crystal	space group	functional	result
Ru3Ti2Ge	Cmmm	r2SCAN meta-GGA	σ_abs/V for a small spherical nanoparticle in water at λ = 400–700 nm 6.0 μm²/μm³; σ_abs/V for a small spherical nanoparticle in water at λ = 700–1350 nm 1.8 μm²/μm³
Zn3Pd8P2	Cmmm	r2SCAN meta-GGA	CIE 1976 lightness 80; CIE a* 2; CIELAB yellow-blue coordinate b* 9; CIE 1976 a,b chroma 9